DFT results

formula & space group & theory & E$_{form}$ [eV/atom] & lab value \\
\hline
RbClO4 & Pnma & r2SCAN+rVV10 & -0.81 & formation enthalpy = -434.6 kJ/mol (orthorhombic, 298 K) \\